With HSEsol, we obtain for Ag₁₆In₇GaAl₈Se₃₂ (space group I-4, No. 82) a ΔEf of -0.64 eV atom⁻¹.

Calculations on orthorhombic MnNiSi (210) with r²SCAN yield an E_ads(H) from r2SCAN of -0.70 eV.

With r²SCAN, we obtain for CaZr7Ta8C16 (space group P-1) a modulus of rigidity (G) of 204 GPa and a modulus of elasticity in tension of 490 GPa.

Calculations on B2 TiOs (110) (space group Pm-3m, No. 221) with the study of adsorption in the RPA (on RPBE's orbitals and structures) yield a RPA energy of atop CO relative to its most stable non-atop site of -0.55 eV.